Computed values

Compound & Case & Functional & Remark & Result \\
\hline
the reaction CH3OH* → CH2OH* + H* on Rh(211) precovered with 1.7 hfac per nm² & 1.78 nm² cell, hfac: hexafluoroacetylacetonate & harmonic transition-state theory on RPBE//rev-vdW-DF2 & the layer has a lower arrangement that the search missed; the layer rearranges into a higher form than its reference, and a lower one may exist; the search may have missed a lower arrangement of the layer; any barrier to entering the layer is left out & log10 of the reaction probability per collision from the gas (300 °C, if the layer doesn't block it) -11.0 \\
cleavage of HCHO* into HCO* and H* on the (0001) face of ruthenium predosed with 3.1 Me-amd per square nanometre & 1.59 nm² cell, Me-amd: N,N'-dimethylacetamidinate & harmonic transition-state theory on optB88-vdW//rev-vdW-DF2 & the same calculation in rev-vdW-DF2 missed its lab check on clean surfaces' barriers; any barrier to entering the layer is left out & log10 of the reaction probability per collision from the gas (300 °C, if the layer doesn't block it) 0.0 \\
dissociation of adsorbed HCOOH into adsorbed HCOO and H on (CH$_{3}$)$_{3}$CN-precovered Mo(110) (2.9 (CH$_{3}$)$_{3}$CN per nm²) & slab area 1.75 × 10⁻¹⁴ cm² per cell & harmonic transition-state theory on RPBE//rev-vdW-DF2 & any barrier to entering the layer is left out & log10 of the reaction probability per collision from the gas (300 °C, if the layer doesn't block it) -8.4 \\
step Ir(acac)(CO)$_{2}$* → Ir(CH$_{3}$C(O)CC(CH$_{3}$)O)(CO)$_{2}$* + H* on the (111) surface of iridium precovered with 11.2 Al atoms per square nanometre & 1.61 nm² cell, acac: acetylacetonate & harmonic transition-state theory on optB88-vdW//rev-vdW-DF2 & the same calculation in rev-vdW-DF2 missed its lab check on clean surfaces' barriers; the barrier may be far too high, as the path may not begin at the reactant's lowest pose; the surface itself rearranges; the search may have missed a lower arrangement of the layer; the barrier may be too low, as DFT didn't follow the whole path; may be too fast, as any rise to the separated fragments isn't counted & log10 of the reaction probability per collision from the gas (300 °C) 0.0 \\